DFT results

Formula	Symmetry	Theory	Product of resistivity and electron mean free path along the least favourable axis [×10⁻¹⁶ Ω m²]
PdPt<sub>2</sub>Al<sub>2</sub>	P4/mbm	DFT-r2SCAN	17.9